PET-OMat-S (machine-learned potential) run on tetragonal CdBe4S2Se3 (space group I-4m2) finished: lowest optical phonon at the zone centre (negative if imaginary) = 50.57 cm⁻¹
AM05 run on orthorhombic AuZn3 (space group Pmm2) finished: lowest optical phonon at the zone centre (negative if imaginary) = 95.64 cm⁻¹
MACE-MPA-0 (machine-learned potential) run on RbFeGaF6 (space group P312) finished: lowest optical phonon at the zone centre (negative if imaginary) = 66.38 cm⁻¹
MACE-MPA-0 (machine-learned potential) run on rhombohedral Y2NiZnO6 (space group R-3) finished: lowest optical phonon at the zone centre (negative if imaginary) = 91.59 cm⁻¹
PET-OMat-S (machine-learned potential) run on CrVCo4Al2 (space group R-3m) finished: lowest optical phonon at the zone centre (negative if imaginary) = 160.8 cm⁻¹
PET-MAD-S 1.6 (machine-learned potential) run on orthorhombic Ag2HgSnS2Te2 (space group Fmm2) finished: lowest optical phonon at the zone centre (negative if imaginary) = 20.03 cm⁻¹
PBEsol run on tetragonal Ca4Zr3O10 (space group I4/mmm) finished: lowest optical phonon at the zone centre (negative if imaginary) = -171.3 cm⁻¹, onset of strong absorption (10 per μm) = 4.194 eV, reflectance at 589 nm = 14.56 %, refractive index at 589 nm = 2.234, extinction coefficient at 589 nm = 0.000, refractive index at 193 nm = 1.918
PET-OMat-S (machine-learned potential) run on cubic CaZn7O12 (space group Im-3) finished: lowest optical phonon at the zone centre (negative if imaginary) = 69.72 cm⁻¹
CHGNet 0.3.0 (machine-learned potential) run on rhombohedral Hf2Mo2TiO10 (space group R3m) finished: lowest optical phonon at the zone centre (negative if imaginary) = -83.96 cm⁻¹
PBEsol run on tetragonal Ti2CoZn (space group P4/mmm) finished: lowest optical phonon at the zone centre (negative if imaginary) = 120.9 cm⁻¹
PBEsol run on tetragonal Pb2RuTaO6 (space group P4/mmm) finished: lowest optical phonon at the zone centre (negative if imaginary) = -72.42 cm⁻¹, reflectance at 589 nm = 30.42 %, refractive index at 589 nm = 3.371, extinction coefficient at 589 nm = 0.522, refractive index at 193 nm = 2.267, extinction coefficient at 193 nm = 1.763
MACE-MPA-0 (machine-learned potential) run on orthorhombic Zr2MnIr2ZnAl2 (space group Fmm2) finished: lowest optical phonon at the zone centre (negative if imaginary) = -43.78 cm⁻¹
PET-MAD-S 1.6 (machine-learned potential) run on hexagonal Ta4AuC2As (space group P-6m2) finished: lowest optical phonon at the zone centre (negative if imaginary) = 60.31 cm⁻¹
r2SCAN+D3(BJ) run on monoclinic AgSbS16F6 (space group C2/c), P = 2 GPa finished: lowest optical phonon at the zone centre (negative if imaginary) = 27.80 cm⁻¹
SevenNet-l3i5 (machine-learned potential) run on monoclinic Ti4Co2CuIn4 (space group P2/m) finished: lowest optical phonon at the zone centre (negative if imaginary) = 50.03 cm⁻¹
PBEsol run on tetragonal Mg4SSe2Te (space group I-42m) finished: lowest optical phonon at the zone centre (negative if imaginary) = 67.67 cm⁻¹